Compound, Space group, Case, Theory, Remark, Result
monoclinic HfO2, "P21/c, #14", "Vac(Hf) center, N↑ − N↓ equivalent to 0 μB at q = 0 and 1 μB at q = -1", HISS, a lower electronic state was found; such values missed their lab check, "relaxation energy in charge state 0, from the equilibrium geometry of charge state -1 2.91 eV; relaxation energy in charge state -1, from the equilibrium geometry of charge state 0 4.34 eV"
adsorbate-free Si(100) with buckled Si-Si dimers in a p(2×2) arrangement, -, "Si atom (in C3H9OSi; bonded to O and 3 C) of reacted SiMe3(OMe) (split into C3H9OSi (on Si) and CH3 (on Si)), coverage = 0.85/nm2", PBEsol ΔSCF on r²SCAN+rVV10 geometries, not checked against measurements; other products may be lower, core-level Si 2p3/2 binding-energy shift (relative to Si bonded to O and 3 C in gaseous SiMe3(OMe)) -0.45 eV
"chromium-doped ZrO2 in the polar Pca2_1 phase, Cr on 12.5% of cation sites with compensating V_O on 3.12% of O sites", -, "stress-free, one SQS (Zr28Cr4O62), homogeneous switching, polar layers become spacers and spacers become polar", r²SCAN+rVV10, -, cell volume per cation at the saddle point 33.30 Å3; computed band gap E_g (at the transition state) 1.69 eV
amorphous InGaZnO4, -, "24 In atoms, defect-free, quenched sample 2", r²SCAN, not checked against measurements; a learned potential made the glass, "In 1s XPS binding energy shift from the all-In average (initial-state approximation, mean of the 12 sites coordinated to 5 O) 0.07 eV; In 1s XPS binding energy shift from the all-In average (initial-state approximation, mean of the 12 sites coordinated to 6 O) -0.07 eV"
gaseous Mn(MeCp)(CO), -, name: carbonyl(methylcyclopentadienyl)manganese, ωB97M-V//ωB97X-D3(BJ), not checked against measurements, IP_vert 6.46 eV
gas-phase dissociative electron attachment e⁻ + InMe(NEtMe) → InMe + NEtMe⁻, -, -, ωB97M-V//ωB97X-D3(BJ), not checked against measurements, thermochemical threshold at 0 K 0.46 eV
elementary step CCHCHCHCCHO* + * → CCHCHCHC* + HCO* on Ir(211), -, -, harmonic transition-state theory on r²SCAN+rVV10//rev-vdW-DF2, the same calculation in rev-vdW-DF2 missed its lab check on barriers, "200 °C forward rate constant, log10(k/s⁻¹) 5.4; 300 °C forward rate constant, log10(k/s⁻¹) 6.9; 400 °C forward rate constant, log10(k/s⁻¹) 7.9; lg(k_rev/s⁻¹) at 300 °C, site-normalised, unit coverages -0.1"
SiH2I2* dissociation to SiH2I* + I* on Si-terminated PtSi(011) (cell axes ordered b < a < c), -, -, optB88-vdW//rev-vdW-DF2, the same calculation in rev-vdW-DF2 missed its lab check, activation barrier relative to the adsorbed reactant 0.15 eV; transition-state energy relative to the gas-phase reactant -0.52 eV
conversion of [HfF3(OH)3]²⁻ and HF to [HfF4(OH)2]²⁻ and H2O in the aqueous phase, -, -, ωB97M-V/SMD//B3LYP-D4 with 12 explicit outer waters, "not checked against measurements, and ωB97M-V/SMD's mean absolute error on binding constants is 1.8 log units", logarithmic equilibrium constant log K at 25 °C 9.8; standard Gibbs free energy of reaction at 25 °C -55.8 kJ mol⁻¹
zinc blende GaN with Ca on 4.17% of the cation sites and Ta on 2.08% of the cation sites, -, "stress-free, one quasi-random Ga45Ca2TaN48 cell", LDA, the same calculation in HSE06 missed its lab check, computed band gap E_g (counting any defect levels) 1.36 eV
second transition state for Si–O bond breaking in SiO2 wet etching by aqueous HF with H3O⁺ (cluster model Si(OSiH3)2F-OSiH3), -, "3 further explicit waters, etchant at 1 mol/L, its parts already together, associative path; at this point: H transfer", B3LYP-D4/C-PCM, -, silicon–oxygen separation along the bond to the leaving group 1.815 Å; absolute value of the imaginary frequency 263 cm-1
amorphous Ga2O3, -, "O atom (bonded to 3 Ga at 1.82 to 2.01 Å) (the higher in coupling of 2 such), defect-free, quenched sample 4", LAK on r²SCAN geometries, such values missed their lab check; a learned potential made the glass, NQCC C_Q for ¹⁷O 5.91 MHz
(CH3)3CN(ads) on Mo(111), -, in-plane cell area 1.2 nm², optB88-vdW//rev-vdW-DF2, not checked against measurements, "mean formation energy per adsorbate at 0.8 per nm², referenced to CH4(g), NH3(g) and H2(g) 1.36 eV; mean formation energy per adsorbate at 1.7 per nm², referenced to CH4(g), NH3(g) and H2(g) 1.35 eV; mean formation energy per adsorbate at 2.5 per nm², referenced to CH4(g), NH3(g) and H2(g) 1.40 eV; mean formation energy per adsorbate at 3.3 per nm², referenced to CH4(g), NH3(g) and H2(g) 1.43 eV; mean formation energy per adsorbate at 4.2 per nm², referenced to CH4(g), NH3(g) and H2(g) 1.81 eV"
"tricarbonyl(1,3-cyclohexadiene)ruthenium adsorbed on β-Si3N4(0001) with 6.0 F and 6.0 NH per nm²", -, "coverage 0.67 per nm², intact", ωB97M-V//r²SCAN+rVV10, not checked against measurements, adsorbate binding energy E_b (more negative = stronger binding) -0.69 eV
"In-Ga-Zn oxide (amorphous, 1:3:6 metal atomic ratio)", -, "O atom (bonded to 4 Zn; 2.97 Å from the defect) at an O vacancy holding one H (charge +1; as H on metal; the missing O was bonded to 1 Ga and 3 Zn; nearest metals Zn at 1.7 Å, Zn at 1.9 Å, Zn at 2.2 Å, Ga at 2.9 Å and Zn at 2.9 Å)", r²SCAN, such values missed their lab check; a learned potential made the glass, NQCC C_Q for ¹⁷O 1.77 MHz; EFG asymmetry parameter η 0.74
"In-Ga-Zn oxide (amorphous, 4:1:1 metal atomic ratio)", -, "In atom (bonded to 5 O and 1 H; to 5 O without the defect; 2.11 Å from the defect) at an O vacancy holding two H (charge +2; as one H on metal and a hydroxyl; the missing O was bonded to 3 In and 1 Zn; nearest metals Zn at 1.9 Å, In at 2.1 Å, In at 2.2 Å, In at 2.4 Å and In at 3.6 Å)", r²SCAN, "such values missed their lab check, which had only other elements; a learned potential made the glass", ¹¹⁵In NQCC (C_Q) 216 MHz; EFG asymmetry parameter η 0.76
CoSi2, "Fm-3m, #225", "fluorite lattice, [100] tensile loading under constant 8 GPa hydrostatic confinement, all other strains free to relax, stress and strain as increments from the hydrostatic preload", r²SCAN, "run without spin, though a magnetic state lies lower at the highest stress", ε_trans along [010] at ε_axial = +1% -0.4 %; ε_trans along [010] at ε_axial = +2.5% -0.9 %; ε_trans along [010] at ε_axial = +5% -1.8 %; ε_trans along [010] at ε_axial = +7.5% -2.7 %; ε_trans along [010] at ε_axial = +10% -3.5 %; ε_trans along [010] at ε_axial = +12.5% -4.3 %
clean copper (111) surface, -, "(ethylcyclopentadienyl)(pyrrolyl)ruthenium adsorbed, A = 0.88 nm² per cell", rev-vdW-DF2//r²SCAN+rVV10, "this method missed its lab check on desorption; a lower, reacted state exists; crowded by its periodic images", E_ads of the molecule (negative = bound) -1.30 eV
clean platinum (111) surface, -, "inhibitor layer of trimethoxy(propyl)silane (bound by Si(nPr)(OMe)3 → SiC6H15O3* + ½ H2), A = 1.67 nm² per cell", RPBE//r²SCAN+rVV10, r2SCAN+rVV10 missed its lab check on layers' densities and losses, "saturated surface coverage, with filling stopped when sites run out or the energy gain per further molecule is more than 0.5 eV below that of the first 1.2 molecules per nm²"
zinc-blende GaP, "F-43m, #216", "H(i) center, charge +1, atom: Ga with 1 H at 1.89 Å and 3 P at 2.30 Å, 1.9 Å from the defect", PBEsol ΔSCF on r²SCAN geometries, "such values missed their lab check, which had only other elements", Ga 2p core-level shift relative to the perfect crystal 0.86 eV
a free-standing (110) film of 12 cation layers cut from monoclinic (P21/c) ZrO2, -, bare, one-shot HSE06 on r²SCAN+rVV10 orbitals and geometries, this method missed its lab check; the k-mesh can miss a band edge, E_vac − E_VBM(bulk) averaged over both surfaces 6.85 eV
"rhodium (100) surface, bare before adsorption, with 27.9 × 10¹⁴ O atoms/cm² adsorbed", -, "reaction 1/2 O2(g) → O(surface), surface area of 1.15 nm² per cell", RPBE//r²SCAN+rVV10, "r2SCAN+rVV10 missed its lab check; a rebuilt layer, which a real surface needn't reach", mean differential reaction energy over the range from zero to this coverage -0.89 eV; average ΔE of reaction over the coverage range from 20.9 per nm² to the present coverage -0.86 eV
gas-phase dissociative electron attachment e⁻ + Co(MeCp) → Co + MeCp⁻, -, -, CCSD(T)//ωB97X-D3(BJ), not checked against measurements, thermochemical threshold at 0 K 1.67 eV
an O vacancy near the interface of orthorhombic Hf0.5Zr0.5O2(100) on amorphous SiO2, -, "5.0 Å into the amorphous SiO2 from interface 1, total charge 0, reaction: Si-Si + a free H atom → Si• + H-Si, or a bridge of H", RPBE, one path at one site in one model; may include a change elsewhere in the stack; not checked against measurements, reverse barrier 1.52 eV